We ran ωB97M-V//PBE0-D3(BJ) on the gas-phase reaction AlH2(hfac) → Al(hfac) + H2 (hfac: hexafluoroacetylacetonate) (remark: not checked against measurements) and found that its reaction enthalpy Δ_rH at T = 298 K is 126.3 kJ/mol.
When the gas-phase ligand-exchange reaction GeCl4 + Al(C2H5)3 → GeCl3CH2CH3 + Al(C2H5)2Cl is calculated with r2SCAN-D4//ωB97X-D3(BJ) (remark: not checked against measurements), the enthalpy change of the reaction at 298 K is -138.3 kJ/mol.
We ran r2SCAN-D4//PBE0-D3(BJ) on the gas-phase reaction BiH2(NMe2) → BiH + HNMe2 (remark: not checked against measurements; spin-orbit coupling is treated only roughly) and found that its reaction enthalpy ΔH_r at T = 298 K is -19.4 kJ/mol.
We ran PW6B95-D3(BJ)//ωB97X-D3(BJ) on the gas-phase addition of NH3 to RuO4 to form RuO3(NH2)(OH) (remark: not checked against measurements; a species has a lower, rearranged form) and found that its enthalpy change of the reaction at 298 K is 94.5 kJ/mol.